cubic LiMoOsIn (space group No. 216) | GGA-PBEsol | bulk modulus: 187 GPa
Ta2NbSn3Se6 (space group P-62m) | GGA-PBEsol | bulk modulus: 69 GPa
BaLi2HfSe3S (space group Cm) | GGA-PBEsol | bulk modulus: 35 GPa
CuInS2 (space group R3m) | GGA-PBEsol | bulk modulus: 71 GPa [expt.: CuInS2 (chalcopyrite, I-42d): bulk modulus = 71.1 GPa]